## CaZn2P2 (space group P-3m1), (0001) surface
r2SCAN+rVV10 results
specific surface energy: 0.7 J m-2

## dinickel boride (Ni2B) (space group I4/mcm, no. 140), (312) facet, without spin polarization
RPBE results
specific surface energy: 2.0 J m-2

## InLa4Sb2(211) surface (space group I-42d, no. 122)
r2SCAN+rVV10 results
specific surface energy: 1.0 J m-2

## beta-gallium(III) selenide(13-3) surface
DFT (r2SCAN) results
specific surface energy: 0.5 J m-2